| formula | case | theory | remark | ¹⁷O quadrupole coupling constant (C_Q) [MHz] |
|---|---|---|---|---|
| amorphous InGaZnO4 (a-InGaZnO4) | O atom (bonded to 2 In and 2 Zn; 2.75 Å from the defect) at interstitial H (charge +1; as a hydroxyl; nearest metals Zn at 2.3 Å, In at 2.5 Å, In at 2.6 Å, Ga at 2.8 Å and Zn at 3.0 Å) | HSE06 on r2SCAN geometries | such values missed their lab check; a learned potential made the glass; the sign means little, as η is near 1 | -2.21 |